Simulation summary

According to optB86b-vdW on r²SCAN geometries, a cobalt dopant on a titanium site (CoTi) in cubic titanium(IV) carbide (space group Fm-3m) (chemical potentials bounded by the elemental phases or spontaneous vacancy formation, competing compounds not considered) (remark: not checked against measurements) has a solution energy (Ti-rich, Co from bulk Co) of 3.10 eV and a solution energy (C-rich, Co from bulk Co) of 2.24 eV.
At the DD-PBE0 on r²SCAN geometries level, Al interstitial in a-Zn2SiO4 (charge q = +3, EF − E_VBM = Eg/2, mean of the per-cell minimum-energy sites) (remark: not checked against measurements; a learned potential made the glass) shows a solution energy (against a free Al atom) of -9.96 eV.
According to PBEsol on r²SCAN geometries, a platinum interstitial defect (Pt(i)) in cubic cobalt disilicide (space group Fm-3m) (remark: not checked against measurements; it pushes an atom of Co off its site) has a solution energy (against bulk Pt) of -0.57 eV.
According to HSE06 on r²SCAN geometries, an interstitial metal atom, In, in organosilicate low-k dielectric (SiCOH) with [CH3]/[Si] = 2/3 (charge q = +1, EF − E_VBM = Eg/2, mean of the per-cell minimum-energy sites) (remark: not checked against measurements; the glass is a bond-switching model) has a solution energy (against a free In atom) of -1.60 eV.
According to rev-vdW-DF2 on r²SCAN+rVV10 geometries, one Kr atom in SiO2 (amorphous, low density) (most favorable site in one cell, center to nearest glass atom 3.35 Å before insertion, shortest contact after insertion 3.38 Å for Kr–O) (remark: not checked against measurements; the glass is a bond-switching model) has a solution energy (from the free gas, negative if bound) of -0.25 eV.
According to RPBE on r²SCAN geometries, a cobalt dopant on a titanium site (CoTi) in tetragonal C1 N1 Ti2 (space group I41/amd) (alloy with ordered site occupancies) (remark: not checked against measurements) has a solution energy (against bulk Co and bulk Ti) of 4.27 eV.
At the r²SCAN+rVV10 level, one Ne atom in amorphous Si2N2O (at one cell's lowest site, centred 2.56 Å from the nearest atom of the undisturbed glass, closest contact Ne to O 2.62 Å) (remark: not checked against measurements; a learned potential made the glass) shows a solution energy (from the free gas, negative if bound) of -0.05 eV and a zero-point correction to the solution energy of 0.02 eV.
According to RPBE on r²SCAN geometries, a molybdenum dopant on a tantalum site (MoTa) in trigonal tantalum heminitride (space group P-31m) (remark: not checked against measurements) has a solution energy (against bulk Mo and bulk Ta) of 0.95 eV.